DFT results

Crystal	Space group	Method	Remark	Result
tetragonal PtPdMg4	I422	r2SCAN	the crystal is unstable	energy of decomposition with loss of solid magnesium 0.16 eV per Mg atom
Mg3Rh4Pb	R-3m	r2SCAN	-	energy of decomposition with loss of solid magnesium 0.88 eV per Mg atom; relative mass loss Δm/m_0 for the first Mg removal step 2.3 %
cubic Rh7Mg4P6	Im-3m	r2SCAN	-	energy of decomposition with loss of solid magnesium 0.98 eV per Mg atom; relative mass loss Δm/m_0 for the first Mg removal step 9.7 %
rhombohedral Rh3Mg2Si	R-3m	r2SCAN	the crystal is unstable	energy of decomposition with loss of solid magnesium 0.41 eV per Mg atom
Mg8Pt2Sn	C2/m	r2SCAN	the crystal is unstable	energy of decomposition with loss of solid magnesium 0.15 eV per Mg atom